First-principles data

With HSE06, we obtain for trigonal CaZrWO6 [P312, no. 149] an electron effective mass of 2.30 m_e. With PBEsol, we obtain for trigonal CdZn2BiSb [P-3m1, no. 164] (biaxially strained by -1% in the (0001) plane) a volume of 24 Å³/atom. Calculations on rhombohedral Hf2V2C3N [R-3m, no. 166] with HSE06 yield a calculated band gap of 0.0 eV. Calculations on monoclinic Co2Ni2CuRu2 [Pm, no. 6] with r2SCAN yield a density of states within about 0.4 eV of the Fermi level of 1.053 states/eV per atom, a spin polarisation near the Fermi level of -27.60 % and a largest spin moment on one atom of 2.023 μB. Calculations on cubic VRu7 [Fm-3m, no. 225] with HSE06 yield a volume of 13 Å³/atom. Calculations on monoclinic In8Ge3 [C2/m, no. 12] (biaxially strained by +2.4% in the (001) plane) with PBEsol yield a mean in-plane stress, positive in tension of 0.295 GPa. Calculations on tetragonal Ga4GeSb2Se [I-42m, no. 121] with PET-MAD-S 1.6 (machine-learned potential) yield a volume of 26 Å³/atom. Calculations on TiMnIrCu [P42/mmc] with PBEsol yield a formation energy of -0.3 eV/atom. With r2SCAN, we obtain for tetragonal WCo3Al2 [P4/mmm, no. 123] a calculated band gap of 0.0 eV. With HISS, we obtain for orthorhombic RbPrCdSe3 [Cmcm, no. 63] a magnetic moment of 0.3 μB/atom. With PBEsol, we obtain for tetragonal FeCo5Al4 [P4/mmm, no. 123] a formation energy of -0.5 eV/atom. Calculations on tetragonal MnMo7 [P4/mmm, no. 123] (biaxially strained by +1.6% in the (100) plane) with SevenNet-l3i5 (machine-learned potential) yield an energy relative to the unstrained cell of 4.930 meV/atom and a mean in-plane stress, positive in tension of 3.111 GPa. Calculations on Ru7Al [Fm-3m] with r2SCAN yield a bulk modulus of 299 GPa. Calculations on tetragonal Y5LiIn4 [P4/mmm, no. 123] (at 1 gigapascals) with LDA yield a calculated band gap of 0.0 eV. Calculations on W4Cr3ReSn4 [Amm2] with PBEsol yield a density of states within about 0.4 eV of the Fermi level of 0.501 states/eV per atom. Calculations on monoclinic Cu3Ag2In [C2, no. 5] with r2SCAN yield a calculated band gap of 0.0 eV.